We ran HSE06 hybrid DFT on AgBaCuSe₂ [Cmme, No. 67] and found that its theoretical smallest direct gap is 2.277 eV and its hole mass (harmonic mean over directions) is 0.484 m_e.
When AuInMg₂S₄ [I-42m, No. 121] (+3% (001) biaxial strain) is calculated with HSE06 hybrid DFT, the electron effective mass is 0.21 m_e.
When C₈H₁₈N₂Se₄ [C2/m, No. 12] (using the C₈H₁₈N₂S₄ cell parameters) is calculated with DFT-LDA, the electron effective mass is 1.37 m_e.
When As₄BIn₄Sb [R3m, No. 160] is calculated with GGA-PBEsol, the density of states within about 0.2 eV of the Fermi level is 0.071 states/eV per atom.
We ran r2SCAN meta-GGA on Ge3Se [Cmcm] and found that its volume is 20.6 Å³/atom.
We ran BEEF-vdW on Ba₂HO₃V [Immm, No. 71] and found that its formation energy is -2.21 eV/atom.
When Co₄TaW₄ [I4/mmm, No. 139] is calculated with GGA-PBEsol, the theoretical band gap is 0.00 eV.
When AgAuIn₄ [Ama2, No. 40] is calculated with r²SCAN+SOC (remark: doubtful), the density of states within about 0.4 eV of the Fermi level is 0.325 states/eV per atom.